hydrogen-terminated Si(001)-2×1 surface with SB steps in the rebonded configuration, reaction H* + H* → H2(g) (recombinative desorption) at the two atoms of the upper terrace's last dimer (Si-H and Si-H), 4.73 nm² surface cell | transition-state theory on HSE06-D3(BJ)//r²SCAN+rVV10 with a ωB97M-V cluster correction (remark: r2SCAN+rVV10 missed its lab check on barriers; a bare dimer is flat rather than buckled in some state) | log10 of the rate constant of crossing the barrier in s⁻¹ (400 °C): -7.0 | log10 of the rate constant of crossing the barrier in s⁻¹ (600 °C): -2.3 | log10 of the rate constant of crossing the barrier in s⁻¹ (800 °C): 0.7 | log10 of the rate constant of crossing the barrier in s⁻¹ (1000 °C): 2.7
Ge(001)-(2×1) with first-layer atoms of Si and all other surface sites capped by H, reaction Cl* + H* → HCl(g) (recombinative desorption) with one atom from each of two neighbouring top atoms that aren't dimerised (SiH-Cl and SiH-H), 2.56 nm² surface cell | transition-state theory on rev-vdW-DF2//r²SCAN+rVV10 (remark: r2SCAN+rVV10 missed its lab check on barriers; a lower path may exist) | log10 of the rate constant of crossing the barrier in s⁻¹ (300 °C): -3.6 | log10 of the rate constant of crossing the barrier in s⁻¹ (400 °C): -1.2 | log10 of the rate constant of crossing the barrier in s⁻¹ (500 °C): 0.7
NH2- and H-covered GaN(10-10), each outermost Ga bearing one NH2 and each outermost N one H, reaction N-H* + HfCl4 → N-HfCl3* + HCl (first ligand exchange), 0.99 nm² surface cell | transition-state theory on RPBE//r²SCAN+rVV10 (remark: r2SCAN+rVV10 missed its lab check on barriers; a higher saddle may lie on the way; the products lie above the transition state) | log10 of the rate constant of crossing the barrier in s⁻¹ (from the adsorbed state, 100 °C): -0.4 | log10 of the rate constant of crossing the barrier in s⁻¹ (from the adsorbed state, 200 °C): 2.3 | log10 of the rate constant of crossing the barrier in s⁻¹ (from the adsorbed state, 300 °C): 4.0 | log10 of the rate constant of crossing the barrier in s⁻¹ (from the adsorbed state, 400 °C): 5.2
otherwise H-covered 4H-SiC(0001) with bilayer steps, reaction SiH2Cl* + H* → SiH2* + HCl(g) (elimination from an adsorbed fragment; the group's Cl leaves with the other site's H) at an atom of a step's edge and the lower terrace's nearest (C-SiH2Cl and Si-H), 2.62 nm² cell | transition-state theory on ωB97M-V//r²SCAN+rVV10 (remark: not checked against measurements; the reference surface relaxed to a lower form) | log10 of the rate constant of crossing the barrier in s⁻¹ (1100 °C): 3.9 | log10 of the rate constant of crossing the barrier in s⁻¹ (1350 °C): 5.4 | log10 of the rate constant of crossing the barrier in s⁻¹ (1600 °C): 6.6
β-Si3N4(0001) with 6.0 NH2 and 6.0 NH per nm², reaction N-H* + SiH3(NiPr2) → N-SiH2(NiPr2)* + H2 (first ligand exchange), 1.50 nm² cell | transition-state theory on rev-vdW-DF2//r²SCAN+rVV10 (remark: r2SCAN+rVV10 missed its lab check on barriers; a higher saddle may lie on the way) | log10 of the rate constant of crossing the barrier in s⁻¹ (from the adsorbed state, 100 °C): -5.4 | log10 of the rate constant of crossing the barrier in s⁻¹ (from the adsorbed state, 200 °C): -1.7 | log10 of the rate constant of crossing the barrier in s⁻¹ (from the adsorbed state, 300 °C): 0.7 | log10 of the rate constant of crossing the barrier in s⁻¹ (from the adsorbed state, 400 °C): 2.4
α-cristobalite SiO2(101) terminated by 4.9 non-geminal single silanol groups per nm², reaction O-Hf(NEt2)3* + H2S → O-Hf(NEt2)2(SH)* + HNEt2 (co-reactant's ligand exchange; following O-H* + Hf(NEt2)4 → O-Hf(NEt2)3* + HNEt2; the grafted Hf is bonded to one O and one OH of the surface), 1.63 nm² surface cell | transition-state theory on ωB97M-V//r²SCAN+rVV10 (remark: r2SCAN+rVV10 missed its lab check on barriers; a higher saddle may lie on the way; a lower path may exist) | log10 of the rate constant of crossing the barrier in s⁻¹ (from the adsorbed state, 300 °C): 4.8 | log10 of the rate constant of crossing the barrier in s⁻¹ (from the adsorbed state, 400 °C): 6.0
clean Si0.75Ge0.25(001)-(2×1) strained to Si (−1.0%), reaction SiH3CH3(g) → SiH2CH3* + H* (dissociative adsorption) at the two atoms of one dimer (bare Si and bare Si), 2.36 nm² surface cell | transition-state theory on r²SCAN+rVV10 (remark: this method missed its lab check on barriers; one random arrangement of the alloy) | log10 of the rate constant of crossing the barrier in s⁻¹ (from the adsorbed state, 800 °C): 10.6 | log10 of the rate constant of crossing the barrier in s⁻¹ (from the adsorbed state, 1000 °C): 10.9
otherwise clean GaAs(001)-β2(2×4) surface, reaction AsH2* → AsH* + H* (decomposition of an adsorbed fragment; the group's H moves to a surface As atom that is three or more bonds from its site, and its As atom bonds to a surface Ga atom that is two bonds from its site) at a threefold atom at the trench's edge and the dimer atom that it bears (Ga-AsH2 and As-H), 2.55 nm² surface cell | transition-state theory on HSE06-D3(BJ)//r²SCAN+rVV10 (remark: r2SCAN+rVV10 missed its lab check on barriers) | log10 of the rate constant of crossing the barrier in s⁻¹ (400 °C): 2.7 | log10 of the rate constant of crossing the barrier in s⁻¹ (550 °C): 4.5 | log10 of the rate constant of crossing the barrier in s⁻¹ (700 °C): 5.8
otherwise clean In0.5Ga0.5As(110) surface, reaction CH3* + H* → CH4(g) (recombinative desorption) at two bonded surface atoms (Ga-CH3 and As-H), 1.46 nm² surface cell | transition-state theory on rev-vdW-DF2//r²SCAN+rVV10 (remark: r2SCAN+rVV10 missed its lab check on barriers; a higher saddle may lie on the way; one random arrangement of the alloy) | log10 of the rate constant of crossing the barrier in s⁻¹ (400 °C): 2.8 | log10 of the rate constant of crossing the barrier in s⁻¹ (550 °C): 4.7 | log10 of the rate constant of crossing the barrier in s⁻¹ (700 °C): 6.0
Ge(100)-2×1 covered by OH and H (one each per dimer), same-side OH arrangement along the dimer row, reaction O-H* + AlCl3 → O-AlCl2* + HCl (first ligand exchange), 1.28 nm² surface cell | transition-state theory on rev-vdW-DF2//r²SCAN+rVV10 (remark: r2SCAN+rVV10 missed its lab check on barriers; the products lie above the transition state) | log10 of the rate constant of crossing the barrier in s⁻¹ (from the adsorbed state, 100 °C): 2.5 | log10 of the rate constant of crossing the barrier in s⁻¹ (from the adsorbed state, 200 °C): 4.6 | log10 of the rate constant of crossing the barrier in s⁻¹ (from the adsorbed state, 300 °C): 6.0 | log10 of the rate constant of crossing the barrier in s⁻¹ (from the adsorbed state, 400 °C): 7.0
6-coordinate surface site on α-AlF3(01-12), ligand transfer F* + AlCl(CH3)2 → CH3* + AlFCl(CH3), which hands CH3 to a top Al atom (originally bonded to 6 F), 1.92 nm² surface cell | transition-state theory on rev-vdW-DF2//r²SCAN+rVV10 (remark: r2SCAN+rVV10 missed its lab check on barriers; a higher saddle may lie on the way; a lower path may exist; the barrier may be largely the molecule's release from another site; the products lie above the transition state; the saddle may be that of another motion) | log10 of the rate constant of crossing the barrier in s⁻¹ (from the adsorbed state, 150 °C): -4.1 | log10 of the rate constant of crossing the barrier in s⁻¹ (from the adsorbed state, 250 °C): -1.0 | log10 of the rate constant of crossing the barrier in s⁻¹ (from the adsorbed state, 350 °C): 1.1
Pt(111) whose terrace holds 3.7 Cl atoms per nm², etch step *PtCl + *Cl → PtCl2(g) (the Pt is an adatom, and takes Cl from the terrace), 1.07 nm² surface cell | transition-state theory on r²SCAN+rVV10 (remark: not checked against measurements; a higher saddle may lie on the way; its electronic state is in doubt; the products lie above the transition state; the saddle may be that of another motion) | log10 of the rate constant of crossing the barrier in s⁻¹ (25 °C): 10.2 | log10 of the rate constant of crossing the barrier in s⁻¹ (250 °C): 11.3 | log10 of the rate constant of crossing the barrier in s⁻¹ (600 °C): 11.8
hydroxylated bixbyite In2O3(111), OH_br density = 3.4 nm⁻² (br = bridging), reaction O-H* + Sn(NMe2)4 → O-Sn(NMe2)3* + HNMe2 (first ligand exchange), 1.78 nm² surface cell | transition-state theory on r²SCAN+rVV10 (remark: this method missed its lab check on barriers; a barrierless path may exist) | log10 of the rate constant of crossing the barrier in s⁻¹ (from the adsorbed state, 100 °C): 11.5 | log10 of the rate constant of crossing the barrier in s⁻¹ (from the adsorbed state, 200 °C): 11.8 | log10 of the rate constant of crossing the barrier in s⁻¹ (from the adsorbed state, 300 °C): 12.0 | log10 of the rate constant of crossing the barrier in s⁻¹ (from the adsorbed state, 400 °C): 12.2
H-terminated GaP(001)-(2×2), reaction Mg(C5H5)2(g) + H* → MgC5H5* + C5H6(g) (exchange with a surface group; the molecule's C atom bonds to the surface group's H atom, and the rest of the molecule stays on the surface) at a surface P atom, one hydrogen bonded to each dimer, in-plane cell area 1.18 nm² | transition-state theory on ωB97M-V//r²SCAN+rVV10 (remark: not checked against measurements) | log10 of the rate constant of crossing the barrier in s⁻¹ (from the adsorbed state, 400 °C): 2.7 | log10 of the rate constant of crossing the barrier in s⁻¹ (from the adsorbed state, 550 °C): 4.6 | log10 of the rate constant of crossing the barrier in s⁻¹ (from the adsorbed state, 700 °C): 5.9
H-covered Si(001)-2×1, with one As atom just under the site, reaction H* + H* → H2(g) (recombinative desorption) at the two atoms of one dimer (Si-H and Si-H), 2.36 nm² cell | transition-state theory on RPBE//r²SCAN+rVV10 (remark: r2SCAN+rVV10 missed its lab check on barriers) | log10 of the rate constant of crossing the barrier in s⁻¹ (400 °C): -1.2 | log10 of the rate constant of crossing the barrier in s⁻¹ (600 °C): 2.3 | log10 of the rate constant of crossing the barrier in s⁻¹ (800 °C): 4.5 | log10 of the rate constant of crossing the barrier in s⁻¹ (1000 °C): 6.0
hydroxylated α-Al2O3(0001), with 15.3 bridging OH per nm², reaction O-H* + Al(OiPr)3 → O-Al(OiPr)2* + iPrOH (first ligand exchange), 1.37 nm² cell | transition-state theory on HSE06-D3(BJ)//r²SCAN+rVV10 (remark: r2SCAN+rVV10 missed its lab check on barriers; the products lie above the transition state) | log10 of the rate constant of crossing the barrier in s⁻¹ (from the adsorbed state, 100 °C): 8.8 | log10 of the rate constant of crossing the barrier in s⁻¹ (from the adsorbed state, 200 °C): 9.6 | log10 of the rate constant of crossing the barrier in s⁻¹ (from the adsorbed state, 300 °C): 10.2 | log10 of the rate constant of crossing the barrier in s⁻¹ (from the adsorbed state, 400 °C): 10.6
amorphous InGaZnO4 with a surface OH concentration of 6.9 per nm², reaction O-H* + O-SiH2Cl* → (O)2SiH2* + HCl (later ligand exchange; following O-H* + SiH2Cl2 → O-SiH2Cl* + HCl; the grafted Si is bonded to one O of the surface), 1.16 nm² surface cell | transition-state theory on RPBE//r²SCAN+rVV10 (remark: r2SCAN+rVV10 missed its lab check on barriers; may be largely strain; one patch of a glass that a learned potential made) | log10 of the rate constant of crossing the barrier in s⁻¹ (100 °C): -1.5 | log10 of the rate constant of crossing the barrier in s⁻¹ (200 °C): 1.2 | log10 of the rate constant of crossing the barrier in s⁻¹ (300 °C): 2.9 | log10 of the rate constant of crossing the barrier in s⁻¹ (400 °C): 4.1
clean (001) surface of silicon with 2×1 periodicity, reaction PH3(g) → PH2* + H* (dissociative adsorption; PH2 goes to the Si atom and H to the P atom) at the two atoms of one dimer (bare Si and bare P), 2.36 nm² surface cell | transition-state theory on rev-vdW-DF2//r²SCAN+rVV10 (remark: r2SCAN+rVV10 missed its lab check on barriers; a lower path may exist; the adsorbed state is at another site) | log10 of the rate constant of crossing the barrier in s⁻¹ (from the adsorbed state, 400 °C): 5.9 | log10 of the rate constant of crossing the barrier in s⁻¹ (from the adsorbed state, 600 °C): 7.5 | log10 of the rate constant of crossing the barrier in s⁻¹ (from the adsorbed state, 800 °C): 8.5 | log10 of the rate constant of crossing the barrier in s⁻¹ (from the adsorbed state, 1000 °C): 9.1